Computed values

## cubic BAs, substitutional fluorine on the arsenic site (F_As), defect charge +1, spin moment 1 μB, off-site F configuration, scattering by free carriers excluded
PBEsol (partly with r²SCAN force constants) + T-matrix and Boltzmann transport results
remark: the same calculation in r2SCAN missed its lab check on dopants that give free carriers; leaves out scattering by the defect's spin or reorientation; from a small supercell, whose images affect the defect strongly
defect density threshold for 10% suppression of κph at T = 300 K: 3e+17 per cm³
defect density threshold for 50% suppression of κph at T = 300 K: 3.1e+18 per cm³